1. B₃N₂Sb (space group C2/m): PBE+D2 density of states within about 0.4 eV of the Fermi level 0.099 states/eV per atom